Simulation summary

Task: estimate the r2SCAN+rVV10 shifted to the HSE06 gap result for AsBaIn (P3m1).
Answer: static refractive index n(0) 3.77, ε_∞ 14.2, n at 589 nm 3.71, Δn(λ → ∞) 0.172, birefringence (λ = 589 nm) 0.599 and photon energy at which the direct absorption coefficient reaches 1 μm⁻¹ 0.93 eV

Q: What does r2SCAN shifted to the HSE06 gap give for β-lithium orthotantalate?
A: The refractive index for 589 nm light polarised at an angle of 58° to the a-axis is 1.92, the n (E ∥ b, λ = 589 nm) is 1.94 and the index of refraction at 589 nm for light polarized 31° from the c-axis is 1.95.

Task: estimate the DFT-HSE06 result for CsWBr6 (R3m).
Answer: theoretical minimum vertical gap between the valence and conduction bands 1.24 eV

Q: What does DFT-r2SCAN give for Mg3Sr4Zn (P4/mmm)?
A: The D(E_F) is 0.81 per eV per atom.

Task: estimate the DFT-r2SCAN result for BrDyMoO4 (P-1).
Answer: energy separation between the two highest valence bands 0.60 eV

Task: estimate the DFT-r2SCAN result for Ag2LaSn (P6_3/mmc).
Answer: unscreened Drude plasma energy 3.67 eV, smallest principal Drude plasma energy ħω_p 3.10 eV, lowest plasmon frequency 11.20 eV, solar absorptance of an opaque sample 48 %, visible light transmittance of a 10 nm film 26 % and width of the energy range where the principal components of Re ε differ in sign 0.00 eV

Q: What does DFT-r2SCAN give for CsO6PuSb (Imma)?
A: The magnetization M is 0.0 μ_B/atom.

Q: What does DFT-r2SCAN give for Cr2TaW (Fm-3m)?
A: The abs. cross section per particle volume (small sphere in water, 400–700 nm) is 8.4 μm²/μm³ and the abs. cross section per particle volume (small sphere in water, 700–1350 nm) is 4.8 μm²/μm³.

Task: estimate the DFT-r2SCAN result for La3Zn2Si2 (C2/m).
Answer: D(E_F) 0.65 per eV per atom

Task: estimate the r2SCAN+rVV10 result for AcAtO (P4/nmm).
Answer: electron effective mass 0.30 mₑ

Task: estimate the DFT-r2SCAN result for Sc3HfZr4 (Pmm2).
Answer: abs. cross section per particle volume (small sphere in water, 400–700 nm) 14 μm²/μm³ and abs. cross section per particle volume (small sphere in water, 700–1350 nm) 5.6 μm²/μm³

Task: estimate the DFT-r2SCAN result for Au4InSb2Sn (I4/mmm).
Answer: λ_dip (reflectance) 660 nm and reflectance at the dip minimum 77 %

Q: What does DFT-r2SCAN give for Ru3Sc2Si5 (Ibam)?
A: The V_zz(Sc) is 2.41 ×10²¹ V/m², the η of the EFG at Sc is 0.01, the size of the Sc NMR quadrupolar coupling C_Q is 12.8 MHz and the Sc NQR frequency ν_NQR (highest line) is 2.74 MHz.

Q: What does r2SCAN+U+rVV10 give for Br6SnV2 (C2/m)?
A: The in-plane conduction-band effective mass is 1.6 mₑ, the density-of-states mass of conduction electrons is 4.2 mₑ, the conduction band effective density of states N_c at room temperature is 2.1e+20 cm⁻³, the gap to the next-higher conduction band in the same spin channel is 0.38 eV, the effective mass (holes) is 3.4 mₑ and the effective mass of holes within the layers is 3.3 mₑ.

Q: What does DFT-r2SCAN give for B2Ru2Y (I4/mmm)?
A: The abs. cross section per particle volume (small sphere in water, 400–700 nm) is 14 μm²/μm³ and the abs. cross section per particle volume (small sphere in water, 700–1350 nm) is 8.8 μm²/μm³.

Task: estimate the r2SCAN+rVV10 result for BaMnSe3Sr (Pnma).
Answer: ΔE_f -1.9 eV per atom

Task: estimate the r2SCAN+U result for copper aluminate (Cm).
Answer: magnetization M 0.0 μ_B/atom

Task: estimate the DFT-r2SCAN result for Ti6Zn5In (Immm).
Answer: magnetization M 0.5 μ_B/atom

Task: estimate the DFT-r2SCAN result for Ba3LaB24 (P4/mmm).
Answer: R(450 nm) 30 %, R(550 nm) 29 %, R(633 nm) 25 % and R(650 nm) 24 %

Task: estimate the DFT-r2SCAN result for CaGa2Rh2 (I4/mmm).
Answer: nearest-neighbour Rh–Ga distance 2.44 Å and nearest-neighbour Ca–Rh distance 3.27 Å

Q: What does r2SCAN+rVV10 give for AsCa2K2P (P4mm)?
A: The theoretical minimum vertical gap between the valence and conduction bands is 2.18 eV.

Q: What does r2SCAN+rVV10 give for KSr2SbCl8 (P2/m)?
A: The mean Bader atomic volume of potassium is 20.8 Å3, the mean Bader atomic volume of strontium is 19.3 Å3, the mean Bader atomic volume of antimony is 18.6 Å3 and the mean Bader atomic volume of chlorine is 35.7 Å3.

Task: estimate the DFT-r2SCAN result for Fe2TaTi (P4/mmm).
Answer: D(E_F) 0.54 per eV per atom

Q: What does DFT-r2SCAN give for Zr2Mn3Ni (R-3m)?
A: The Zr 4d projected DOS at the Fermi level (states/eV per Zr atom) is 0.52, the Mn 3d projected DOS at the Fermi level (states/eV per Mn atom) is 0.37 and the Ni 3d projected DOS at the Fermi level (states/eV per Ni atom) is 0.33.